First-principles data

At the DFT-PBE level, Hf substituting for Sc in ScNiSi in Pnma (25% Hf) shows a DOS near EF (about ±0.4 eV) of 0.556 states/eV per atom. According to DFT-PBE, a (010)-oriented surface of orthorhombic LiBC5 in Amm2 (11.5 Å slab) has an average distance from each atom to its closest neighbor of 1.528 Å, a geometric slab thickness excluding atomic radii of 10.27 Å and a closest atom–atom distance of 1.252 Å.